Q: What does RPBE//rev-vdW-DF2 give for the reaction SiHN(CH3)2* → N(CH3)2* + SiH* on Mo(110)?
A: The transition-state energy relative to the adsorbed reactant is 0.80 eV.

Q: What does r²SCAN give for an O atom (bonded to 3 Ga; 2.73 Å from the defect) at an O vacancy (charge +2; the missing O was bonded to 1 In, 1 Ga and 1 Zn; nearest metals Ga at 2.2 Å, In at 2.3 Å, Zn at 2.3 Å, Zn at 2.7 Å and Zn at 3.2 Å) in amorphous InGaZnO4 (cooled at 3 K/ps) (remark: not checked against measurements; a learned potential made the glass; without the cell's charged background, about 0.2 eV higher per unit of positive charge; with the core hole its sign may differ)?
A: The initial-state chemical shift of the O 1s binding energy from its mean in the defect-free film is 0.75 eV and the O 1s binding energy shift in the initial-state approximation, relative to the same atom without the defect is 0.42 eV.

Task: estimate the r²SCAN-D4//ωB97X-D3(BJ) result for gaseous AlH3(PH3) (name: trihydrido(phosphine)aluminium) (remark: not checked against measurements).
Answer: ionization energy without geometry relaxation 9.90 eV, adiabatic ionization energy (AIE) 8.85 eV, adiabatic electron affinity (anion is a weakly bound complex of fragments) 0.33 eV and E(neutral) − E(anion) at the optimised anion geometry (weakly bound fragments) 2.77 eV

Task: estimate the PBEsol result for Ti solute at the Σ5(210)[001] STGB in fcc Rh (1 solute atom per 0.81 nm²) (remark: the same calculation in r2SCAN missed its lab check).
Answer: segregation energy at the most stable site, relative to a substitutional site in bulk Rh (negative = favorable segregation) -0.08 eV

Task: estimate the RPBE//r²SCAN+rVV10 result for the reaction O-AlMe2* + N2H4 → O-AlMe(NHNH2)* + CH4 (co-reactant's ligand exchange; following O-H* + AlMe3 → O-AlMe2* + CH4; the grafted Al is bonded to one O and one OH of the surface) on α-cristobalite SiO2(101) surface with a single-silanol density of 4.9 nm⁻² (slab model with a 1.63 nm² lateral cell) (remark: not checked against measurements).
Answer: precursor-state adsorption energy before reaction (negative = bound) -0.79 eV, energy of the separated products relative to the separated reactants, at the best site found -1.05 eV and ΔE_rxn from the separated reactants to the adsorbed products, prior to desorption -0.27 eV

Task: estimate the harmonic transition-state theory on rev-vdW-DF2 result for the dissociation of SiH3CH3* into SiH2CH3* and H* on the Si-terminated HfSi(210) surface (lattice parameters b < c < a) (remark: this method missed its lab check on barriers).
Answer: 200 °C forward rate constant, log10(k/s⁻¹) 11.6, 300 °C forward rate constant, log10(k/s⁻¹) 11.9, 400 °C forward rate constant, log10(k/s⁻¹) 12.1, lg(k_rev/s⁻¹) at 300 °C, site-normalised, unit coverages 10.7 and log10 of the reactive sticking probability at 300 °C 0.0

Task: estimate the r²SCAN+rVV10 result for atomic F adsorbed on fluorinated anatase TiO2(001), with 4.7 terminal F per nm² (0.78 adsorbates per nm²) (remark: distant slab atoms move, so it may depend on the cell's size; the real surface's reconstruction is left out).
Answer: deformation energy of the surface 2.40 eV, interaction energy (E_int) of the distorted fragments, adsorbate and surface -4.46 eV, nonlocal vdW term of the adsorption energy -0.13 eV, zero-point energy change upon adsorption (ΔZPE) 0.06 eV and highest adsorbate harmonic frequency 732 1/cm

Q: What does B2GP-PLYP-D3(BJ)//ωB97X-D3(BJ) give for the gas-phase dissociation HfCpCl3 → HfCl3 + Cp (remark: not checked against measurements)?
A: The ΔE_diss(0 K) is 4.69 eV.

Task: estimate the HSE06 + Boltzmann transport with a constant mean free path result for Ru2 Sc1 [P63/mmc] (at the r2SCAN equilibrium geometry) (remark: the same calculation in r2SCAN missed its lab check; a component's sign depends on the scattering that is assumed; so anisotropic that a polycrystal's value can lie far from the mean).
Answer: ordinary Hall coefficient R0 at 295 K in a weak field parallel to a (negative for electron-like carriers) 1.86 ×10⁻¹⁰ m³/C, low-field ordinary Hall coeff. (295 K, B ∥ c, n-type negative) -1.76 ×10⁻¹⁰ m³/C and ordinary RH at 295 K (low-field limit, directional average, negative if electron-like) 0.656 ×10⁻¹⁰ m³/C

Q: What does PBE0-D3(BJ)//ωB97X-D3(BJ) give for the gas-phase electron-impact dissociative ionization MoO2Cl2 + e⁻ → Cl⁺ + MoO2Cl + 2e⁻ (remark: not checked against measurements)?
A: The 0 K thermochemical threshold energy is 17.18 eV.

Task: estimate the r²SCAN on HSE06 geometries result for the complex formed by the Al vacancy and O-site N in sapphire (Al2O3) (charge -3, spin 1/2, about C1 symmetry, nucleus: Al with 1 N at 1.83 Å and 5 O at 1.86 to 1.99 Å, 1.83 Å from the atom with the most spin).
Answer: e²qQ/h of ²⁷Al -11.0 MHz and spin density integrated over the atom's Voronoi cell 0.001 electrons

Q: What does LDA give for the BaTiO3 defect pyrochlore (fully optimized at 0 GPa) (remark: not checked against measurements; the defect-pyrochlore cell is probably only metastable; the defect-pyrochlore cell's phonons weren't tested)?
A: The energy relative to perovskite is 1794.6 meV per formula unit.

Task: estimate the scalar-relativistic PBE0 result for an isolated pair of neutral Xe and Lu atoms (lowest electronic state found, classical scattering by the repulsive part of the potential, by centre-of-mass energy) (remark: not checked against measurements).
Answer: transport cross section at 100 eV 6.00 Å², transport cross section at 300 eV 3.73 Å², transport cross section at 1000 eV 2.08 Å² and transport cross section at 3000 eV 1.17 Å²

Q: What does transition-state theory on r²SCAN+rVV10 give for the reaction F* + BuSH → SBu* + HF (BuSH = butanethiol) on amorphous Si3N4 with 4.3 F and 4.3 NH per nm² (1.16 nm² cell, gas at 10 Pa) (remark: this method missed its lab check on sticking probabilities; its edge-sharing tetrahedra may be unusually reactive; one patch of a glass that a learned potential made; the slab has a lower form)?
A: The Arrhenius activation energy at 250 °C, relative to the adsorbed state is 1.77 eV, the log₁₀ of the Arrhenius prefactor for the surface reaction starting from the adsorbed state, in s⁻¹, at 250 °C is 11.3, the common logarithm of the forward reaction rate coefficient (per second, from the adsorbed state) at 250 °C is -5.8, the log kb (base 10, backward reaction, s⁻¹) at 250 °C is 5.0 and the log10 of the reaction probability per surface collision at 250 °C is -16.9.

Task: estimate the HSE06 result for tetragonal (P42/nmc) HfO2 with Y on 12.5% of the cation sites, Ce on 6.25% of the cation sites and compensating vacancies on 3.12% of the O sites (stress-free, one quasi-random Hf26Y4Ce2O62 cell) (remark: not checked against measurements; the tetragonal cell is distorted, and is tetragonal only on average).
Answer: smallest of the three pseudocubic lattice parameters 5.122 angstrom, bpc (apc ≤ bpc ≤ cpc) 5.145 angstrom and longest pseudocubic lattice parameter 5.209 angstrom

Q: What does r²SCAN molecular dynamics give for one impact of a neutral 15 eV He atom on bare W(100) (incident along the normal, on a line that passes 1.18 Å from W at the top and 1.37 Å from W 1.5 Å below the top, slab at 0 K, depths below the host's highest atom, negative above it) (remark: one trajectory, not a mean)?
A: The instantaneous projectile kinetic energy (t = 0.5 fs) is 14.95 eV, the instantaneous projectile kinetic energy (t = 2.9 fs) is 14.87 eV, the instantaneous projectile kinetic energy (t = 5.3 fs) is 14.65 eV, the instantaneous projectile kinetic energy (t = 7.8 fs) is 13.98 eV, the instantaneous projectile kinetic energy (t = 10.4 fs) is 10.76 eV and the instantaneous projectile kinetic energy (t = 13.4 fs) is 10.15 eV.

Task: estimate the PBEsol result for the Al vacancy on Al/Ti-terminated Cmmm Al2Ti(010) (ideal surface, lowest-energy termination, a < b setting) (remark: the same calculation in r2SCAN missed its lab check on pure metals' adatoms).
Answer: migration barrier along [100] 2.43 eV, activation energy Q for [100] diffusion, formation plus migration, at exact stoichiometry and 300 °C 4.05 eV, migration barrier across [100] 2.46 eV and sum of formation and migration energies for diffusion across [100], stoichiometric composition at 300 °C 4.08 eV

Task: estimate the scalar-relativistic r²SCAN result for a free pair of neutral beryllium and cadmium atoms (lowest-energy electronic solution found, interaction potential in units of the bare nucleus–nucleus Coulomb energy) (remark: not checked against measurements).
Answer: Coulomb screening function at an internuclear distance of 0.9 Å 0.0195, Coulomb screening function at an internuclear distance of 1 Å 0.0140, Coulomb screening function at an internuclear distance of 1.1 Å 0.0103, Coulomb screening function at an internuclear distance of 1.2 Å 0.00767, Coulomb screening function at an internuclear distance of 1.3 Å 0.00579 and Coulomb screening function at an internuclear distance of 1.4 Å 0.00438

Q: What does PBEsol ΔSCF on r²SCAN+rVV10 geometries give for an N atom (bonded to 2 Si and 2 Ni of the surface) of adsorbed atomic N on clean NiSi(010) slab (Miller indices referred to the Pnma cell with b shortest) (adsorbate coverage of 0.89 per nm²) (remark: not checked against measurements; the thin slab distorts; the surface is metastable, as it has a lower form)?
A: The XPS chemical shift of N 1s vs. N bonded to 3 H in NH3(g) (adsorbate-free surface work function added) is -3.90 eV.

Q: What does RPBE on rescaled r²SCAN geometries give for an added chlorine atom in amorphous Ti42Si8N50 (in one cell, at the most stable site, with nearby atoms Ti 2.45, Ti 2.47, Ti 2.49, N 2.73, N 2.75, N 2.77, Ti 3.01 Å away, without zero-point energy) (remark: not checked against measurements; a most stable site has a host atom moved to another place, and a lower one may have been missed; a learned potential made the glass)?
A: The energy of solution per solute atom at the most favorable site with respect to gas-phase Cl2 is -0.48 eV.

Task: estimate the PBEsol (partly with r²SCAN force constants) + T-matrix result for Ga-site W in β-Ga2O3 (octahedrally coordinated Ga site, q = +3) (remark: not checked against measurements; the defect's scattering is probably a little low; a weak resonance can come from the cell's size; the change in the bonds probably reaches beyond the atoms calculated).
Answer: phonon frequency at the scattering resonance 1.6 THz

Task: estimate the scalar-relativistic r²SCAN result for an isolated pair of neutral Br and Pb atoms (lowest electronic state found, relative to the separate atoms) (remark: not checked against measurements; lacks spin-orbit coupling, which matters here).
Answer: energy relative to the separated atoms at R = 1.1 Å 163.2 eV, energy relative to the separated atoms at R = 1.2 Å 106.8 eV, energy relative to the separated atoms at R = 1.3 Å 70.64 eV, energy relative to the separated atoms at R = 1.4 Å 46.78 eV, energy relative to the separated atoms at R = 1.5 Å 30.66 eV and energy relative to the separated atoms at R = 1.6 Å 19.61 eV

Task: estimate the HSE06 result for Zr5CuBi3 [P63/mcm] (r2SCAN structure).
Answer: ballistic conductance per unit area across the (0001) plane 0.436 ×10¹⁵ S/m², ballistic conductance per unit area across the (10-10) plane 0.214 ×10¹⁵ S/m², ballistic conductance per unit area across the (11-20) plane 0.218 ×10¹⁵ S/m² and ballistic conductance per unit area across the (10-11) plane 0.379 ×10¹⁵ S/m²

Task: estimate the transition-state theory on r²SCAN+rVV10 result for the reaction Si-C + NH3 → Si-NH2 + H-C of one molecule with one Si-C bond in a-SiCN:H with 39 at.% H (modeled as Si36N22C28H54) (at a typical Si–C linkage of 1.9 Å, target Si bonded to 1 N and 3 C, leaving C to 1 H and 3 Si, with Si–C–X angles of 104°, 110° and 121°) (remark: not checked against measurements; the glass is a bond-switching model; may be several orders of magnitude too high; no tunnelling or back reaction).
Answer: intrinsic rate constant at 25 °C with the molecule in place at the bond (log10 of the value in s⁻¹) -27.7 and base-10 logarithm of the per-bond reaction rate in s⁻¹ under equilibrium with the gas phase (p = 1 bar, T = 25 °C) -39.7

Q: What does ωB97X-D3(BJ) give for gaseous GaMe3(NMe3)⁺ (doublet, cation of: trimethyl(trimethylamine)gallium)?
A: The Hirshfeld charge of the gallium atom is 0.50 e, the lowest net Hirshfeld charge of an individual CH₃ ligand is -0.08 e, the most positive Hirshfeld ligand charge q(CH3) is 0.21 e, the Hirshfeld charge on the trimethylamine ligand is 0.46 e, the net Hirshfeld spin population at the Ga site is 0.13 and the minimum Hirshfeld spin population on a single methyl ligand is 0.05.

Q: What does harmonic transition-state theory on rev-vdW-DF2 give for the loss of one Br atom from adsorbed AlBrCl to the Al/Sc-terminated Al3Sc(111) surface, leaving AlCl* and Br* (remark: this method missed its lab check on barriers)?
A: The 200 °C forward rate constant, log10(k/s⁻¹) is 11.3, the 300 °C forward rate constant, log10(k/s⁻¹) is 11.5, the 400 °C forward rate constant, log10(k/s⁻¹) is 11.7 and the lg(k_rev/s⁻¹) at 300 °C, site-normalised, unit coverages is 10.1.

Task: estimate the PBEsol ΔSCF on r²SCAN+rVV10 geometries result for a C atom (in C2H6N; bonded to 3 H and N; C-N 1.43 Å) of reacted Zr(NMe2)4 (split into C6H18N3Zr (on O and Zr) and C2H6N (on Zr)) on clean monoclinic ZrO2(-111) slab (adsorbate coverage of 0.75 per nm²) (remark: its lab check passed, but had no case like this; other products may be lower).
Answer: C 1s core-level binding energy (CLBE, from the surface's pre-adsorption vacuum level, aligned to one measured peak) 290.32 eV

Task: estimate the ωB97M-V//ωB97X-D3(BJ) result for the breakup of the free negative ion SO2Br2⁻ into SO2Br and Br⁻ fragments (remark: not checked against measurements).
Answer: fragmentation energy at 0 K 1.67 eV

Task: estimate the r²SCAN+rVV10 result for the reaction BH2* → BH* + H* (decomposition of an adsorbed fragment; the group's H moves to a surface Ge atom that is two bonds from its site, and its B atom bonds to a surface Sn atom that is bonded to its site) at the two atoms of one dimer (Ge-BH2 and Sn-H) on otherwise clean Ge(001)-(2×1) surface (slab model with a 2.56 nm² lateral cell) (remark: the surface rearranged as it relaxed).
Answer: TS distance between the H and Ge atoms that become bonded 1.66 angstrom, TS distance between the B and Sn atoms that become bonded 2.43 angstrom, transition-state interatomic distance of the B–H bond broken in the reaction 2.00 angstrom and lower-bound estimate of the transition structure's imaginary frequency 795 1/cm

Task: estimate the r²SCAN with HSE06 band edges result for Al-site In in normal spinel MgAl2O4 (growth conditions chosen to minimise the dopant's formation energy, chemical potentials of -0.02 eV (In) and -3.81 eV (Al) referenced to the elements) (remark: not checked against measurements).
Answer: formation energy (charge 0, Fermi level at VBM) 0.89 eV, formation energy (charge -1, Fermi level at VBM) 7.95 eV, formation energy (charge -2, Fermi level at VBM) 14.39 eV and energy of defect formation with the Fermi level at the gap centre 0.89 eV

Task: estimate the PBE0-D3(BJ)/SMD//B3LYP-D4 result for Ga–As bond cleavage in GaCl2(H2O)-AsH2 (a cluster model of GaAs) by HCl in aqueous solution (via initial addition of the incoming ligand to the metal, 1 M etchant as a preformed complex, 3 added explicit waters) (remark: this method missed its lab check; in ωB97M-V/SMD it lies below a neighboring minimum, so is no barrier from that side; includes the metal's uptake of water; the metal may hold too few waters).
Answer: G(TS3, Ga-As breaking) − ΣG(isolated reactants) at 25 °C 6.1 kJ/mol

Q: What does r²SCAN give for interstitial hydrogen close to the interface between Al2O3 and Al0.25Ga0.75N(0001) (in a-Al2O3, 3.8 Å from interface 1 with the Ga face (0001) of Al0.25Ga0.75N, relaxed with 1 O bond(s) at charge +1 and 2 Al bond(s) at charge -1) (remark: one site in one model; a metastable level in HSE06; the same calculation in HSE06 missed its lab check)?
A: The thermodynamic charge-state transition energy (0/-1) from the valence band top of Al0.25Ga0.75N is 0.93 eV.